According to ωB97M-V//ωB97X-D3(BJ), gaseous CH2SO2OH (remark: not checked against measurements) has an adiabatic electron affinity of 2.39 eV. At the r2SCAN-D4//ωB97X-D3(BJ) level, gaseous Ni(NMe2) (name: (dimethylamido)nickel) (remark: not checked against measurements; a ground state's spin is unsure) shows an adiabatic electron affinity of 0.85 eV and an anion vertical detachment energy of 0.97 eV. According to ωB97M-V//ωB97X-D3(BJ), gaseous AlMe2(CH2tBu) (name: dimethyl(neopentyl)aluminium) (remark: not checked against measurements; the ion is at best metastable) has an adiabatic electron affinity of -0.13 eV and an anion vertical detachment energy of 0.65 eV. At the ωB97M-V//ωB97X-D3(BJ) level, gaseous Ru(C6H6)(chd) (name: (benzene)(1,3-cyclohexadiene)ruthenium) (remark: not checked against measurements; more diffuse functions might bind the anion more; the ion is at best metastable) shows an adiabatic electron affinity of -0.65 eV and an anion vertical detachment energy of 0.19 eV. According to B2GP-PLYP-D3(BJ)//ωB97X-D3(BJ), gaseous Si(iBu)F3 (name: trifluoro(isobutyl)silane) (remark: the ion is at best metastable; a dipole-bound anion wouldn't show in this basis) has an adiabatic electron affinity of -0.92 eV. According to ωB97M-V//ωB97X-D3(BJ), gaseous SnH(C2H4) (name: (ethylene)hydridotin) (remark: not checked against measurements) has an adiabatic electron affinity of 1.28 eV. At the ωB97M-V//ωB97X-D3(BJ) level, gaseous HCOCl (name: formyl chloride) (remark: not checked against measurements) shows an adiabatic electron affinity (the anion is in loosely held pieces) of 0.66 eV. At the ωB97M-V//ωB97X-D3(BJ) level, gaseous CuI (name: copper monoiodide) (remark: not checked against measurements) shows an adiabatic electron affinity of 1.33 eV. According to PBE0-D3(BJ)//ωB97X-D3(BJ), gaseous CF3NO (name: trifluoronitrosomethane) (remark: this method's mean absolute error is over its lab check's limit) has an adiabatic electron affinity of 1.87 eV. According to ωB97M-V//ωB97X-D3(BJ), gaseous GeCl2(NCO) (name: dichloro(isocyanato)germanium) (remark: not checked against measurements) has an adiabatic electron affinity of 3.92 eV. According to ωB97M-V//ωB97X-D3(BJ), gaseous AlMe2(iPr) (name: isopropyldimethylaluminium) (remark: not checked against measurements; the ion is at best metastable) has an adiabatic electron affinity of -0.07 eV and an anion vertical detachment energy of 0.62 eV. According to B2GP-PLYP-D3(BJ)//ωB97X-D3(BJ), gaseous MnH(CO)5 (name: pentacarbonylhydridomanganese) (remark: not checked against measurements) has an adiabatic electron affinity of 0.63 eV and an anion vertical detachment energy of 2.30 eV.